CsV₂WO₈ (space group #164) was studied in r2SCAN+U, where its μ_V equals 0.20 μ_B and its μ_W equals 0.32 μ_B.
Hf₂Mn (space group #164) was studied in DFT (r2SCAN), where its Bader partial charge averaged over Hf sites equals 0.45 e and its Bader partial charge averaged over Mn sites equals -0.91 e.